Task: estimate the DFT (PBEsol) result for intermetallic Nb<sub>2</sub>FeNiSn<sub>2</sub> (I-42d, no. 122).
Answer: c<sub>13</sub> 98.96 GPa, c<sub>33</sub> 304.7 GPa, c<sub>44</sub> 69.28 GPa, Poisson's ratio (Voigt–Reuss–Hill average) 0.293, v<sub>L</sub> (polycrystal) 5.634 km/s and polycrystalline transverse sound velocity 3.047 km/s

Task: estimate the DFT-LDA result for calcium magnesium phosphide (CaMg<sub>2</sub>P<sub>2</sub>) (P-3m1, no. 164).
Answer: c<sub>13</sub> 33.39 GPa, c<sub>33</sub> 105.7 GPa, c<sub>44</sub> 52.26 GPa, Poisson's ratio (Voigt–Reuss–Hill average) 0.211, v<sub>L</sub> (polycrystal) 7.189 km/s and polycrystalline transverse sound velocity 4.352 km/s

Q: What does HSE06 hybrid DFT give for CaYPt2 (P4/mmm)?
A: The c<sub>13</sub> is 52.96 GPa, the c<sub>33</sub> is 126.6 GPa, the c<sub>44</sub> is 33.46 GPa, the Poisson's ratio (Voigt–Reuss–Hill average) is 0.304, the v<sub>L</sub> (polycrystal) is 3.567 km/s and the polycrystalline transverse sound velocity is 1.892 km/s.

Q: What does HSE06 hybrid DFT give for Mg<sub>5</sub>O<sub>2</sub>Te<sub>3</sub> (I-4m2, no. 119)?
A: The c<sub>13</sub> is 34.86 GPa, the c<sub>33</sub> is 108.4 GPa, the c<sub>44</sub> is 4.12 GPa and the Poisson's ratio (Voigt–Reuss–Hill average) is 0.386.